Sr2Rh3Sb4 [Fmmm], (001) surface, 19.9 Å film by DFT (r2SCAN) => workfunction 3.6 eV
Hf2MoPd [Fm-3m, no. 225], (1 1 0) facet, 4.6 Å thin film by DFT (PBEsol) => workfunction 4.2 eV
Cu3O8V2, (001) film, thickness t ≈ 12 Å by optPBE-vdW => workfunction 6.7 eV
Mo3Ta3V2 [Immm, no. 71], (0 1 0) facet, 6.7 Å thin film by DFT (PBEsol) => workfunction 4.8 eV
NbNi4 [Imma, no. 74], (0 0 1) facet, 18.3 Å thin film by DFT (PBEsol) => workfunction 4.9 eV
CrB-type YGe [Cmcm], (100) surface, 4.2 Å film by hybrid DFT (HSE06) => workfunction 3.8 eV
Sc4AsSe4 [I4/m], (110) surface, 6.0 Å film by GAM => workfunction 3.8 eV
Co2CuSn4 [R-3m], (10-11) surface, 3.5 Å film by r2SCAN+rVV10 => workfunction 4.4 eV
PtSSe, Cl substituting for Se in a sheet, 1 in 12 by r2SCAN+SOC (remark: doubtful) => workfunction 5.1 eV
Mg4PdZn2, (0001) film, approximately 7 Å thick, indexed in the ordered unit cell, with In on the outermost Mg sites by DFT (r2SCAN) => workfunction 4.5 eV
WCo3, (100) film, about 8 Å thick ({0001} on the underlying hexagonal axes), with Cu for the outermost Co by hybrid DFT (HSE06) => workfunction 5.0 eV
Ni8P [I4/mmm], (101) surface, 9.4 Å film by hybrid DFT (HSE06) (remark: doubtful) => workfunction 4.2 eV
Sc5GeS4 [I4/m], (100) surface, 8.2 Å film by r2SCAN+D3(BJ)-ATM => workfunction 3.0 eV
CuNiO2, (100) film, about 7 Å thick (on the ordered crystal's own axes), with Ag for the outermost Cu by DFT (PBEsol) => workfunction 6.1 eV
Au5Cu4Ge [P4/mmm, no. 123], (1 0 1) facet, 6.1 Å thin film by hybrid DFT (HSE06) => workfunction 4.5 eV
Ag2Te2Se [C2/m], (010) surface, 8.2 Å film by DFT (r2SCAN) => workfunction 5.1 eV
NbO4Ru [P-421m, no. 113], (0 0 1) facet, 11.5 Å thin film by r2SCAN+D3(BJ)-ATM => workfunction 4.7 eV
Rh5Sc4Zr [P4/mmm, no. 123], (1 0 1) facet, 12.4 Å thin film by r2SCAN+SOC => workfunction 3.5 eV
Sc3Pt2Ag3 [P-62m], (10-10) surface, 18.8 Å film by rev-vdW-DF2 => workfunction 3.9 eV
Al2ScSi2 [P-3m1, no. 164], (11-20) facet, 10.3 Å thin film by hybrid DFT (HSE06) => workfunction 4.2 eV
CoW [R-3m, no. 166], (10-10) facet, 6.2 Å thin film by DFT (r2SCAN) => workfunction 4.7 eV
Zr4Al [I4/m], (110) surface, 5.0 Å film by DFT (LDA) => workfunction 2.8 eV
Mg5Rh6Sn [Cmmm], (010) surface, 13.1 Å film by r2SCAN+D3(BJ) => workfunction 4.3 eV
SrPd2Si2, (100) film, about 8 Å thick, with Zn for the outermost Pd by vdW-DF-cx => workfunction 3.3 eV